When CoPdGe (P3m1) is calculated with MACE-MPA-0 (machine-learned potential), the V/N is 14.1 Å^3/atom.